crystal; space group; case; theory; remark; result
fluorinated monoclinic HfO2(-111), with 18.3 F per nm²; -; "ligand transfer F* + TiCl4 → Cl* + TiFCl3, which hands Cl to a top Hf atom (originally bonded to 5 F and 3 O; already with 2 Cl in place of as many F; already 2.8 Å from its original site), 1.31 nm² cell"; RPBE//r²SCAN+rVV10; "not checked against measurements; a ligand has nearly transferred in the adsorbed state; the starting surface has a lower form; the surface is metastable, as it has a lower form"; pre-reaction adsorption energy, negative for a bound state 0.97 eV
dissociation of adsorbed NH3 into adsorbed NH2 and H on CH2CHCH2-precovered Ir(111) (2.9 CH2CHCH2 per nm²); -; slab cell with a surface area of 1.03 nm²; r²SCAN+rVV10//rev-vdW-DF2; not checked against measurements; energy of reaction with all species adsorbed separately -0.09 eV
HfZrO4; Pc; Sc on Hf's site next to Ta on Hf's site, polar orthorhombic phase, Hf and Zr in alternate (001) planes, charge -1, spin 1/2, about C1 symmetry, nucleus: Zr with 7 O at 2.04 to 2.26 Å, 3.44 Å from the atom with the most spin; DD-PBE0 on HSE06 geometries; "not checked against measurements; the sign means little, as η is near 1"; quadrupole interaction constant eQV_zz/h for zirconium-91 -17.8 MHz
Si2Cl6* → 2 SiCl3* on Si-terminated tetragonal MoSi2(112) with 4.8 Br/nm² preadsorbed; -; slab cell with a surface area of 1.24 nm²; rev-vdW-DF2; "the surface itself rearranges; the layer rearranges into a higher form than its reference, and a lower one may exist; the barrier may be too low, as DFT didn't follow the whole path; DFT didn't follow the whole path"; "stretched Si–Si distance of the dissociating bond in the transition state 3.16 Å; absolute value of the transition-state imaginary frequency, frozen slab 69 cm⁻¹; q_ads(TS), net Bader charge -0.96 e; zero-point energy correction to the forward activation energy -0.05 eV"
third transition state in the aqueous cleavage of the Si-Si bond of Si(OH)2-Si on an edge of a ten-atom cage cut from silicon and capped with H, as on a (100) face (a cluster model of silicon) by water (helped by NH3); -; "3 further explicit waters, etchant at 1 mol/L, associative path; at this point: H transfer"; ωB97M-V/SMD//B3LYP-D4; -; "intrinsic atomic orbital partial charge on the central silicon atom 1.55 e; q_IAO(leaving Si) -0.19 e"
protolytic ligand substitution of Al(CH3)2Cl(g) with (CH3)2NNH2(g) that produces Al(CH3N(CH3)NH)(CH3)Cl(g) and releases CH4(g); -; -; CCSD(T)//ωB97X-D3(BJ); -; enthalpy change from reactants to products at 298 K -117.4 kJ mol⁻¹
H transfer to the surface (SiHCl3* → SiCl3* + H*) on the Si-terminated Mo3Si(110) slab with a preadsorbed F layer of 14.8 atoms nm⁻²; -; slab cell with a surface area of 1.35 nm²; r²SCAN+rVV10//rev-vdW-DF2; "the same calculation in rev-vdW-DF2 missed its lab check on clean surfaces' barriers; the layer has a lower arrangement that the search missed; the surface itself rearranges; counts from the reactant's rearranged layer; the top may be too high, as its layer is in a higher form than the reactant's; may include a further rebuilding of the surface; the barrier may be too low, as DFT didn't follow the whole path; it binds differently on the clean surface; the clean surface's value is doubtful"; ΔE_TS relative to the clean surface (gas-phase reference for both) 1.38 eV
GaP; -; N_P–Si_Ga complex, charge 0, spin 1/2, about Cs symmetry, nucleus: Si with 1 N at 1.83 Å and 3 P at 2.32 to 2.33 Å, part of the defect and with the most spin; r²SCAN on HSE06 geometries; probably depends on the cell's size; Voronoi atomic spin population ρ 0.113 electrons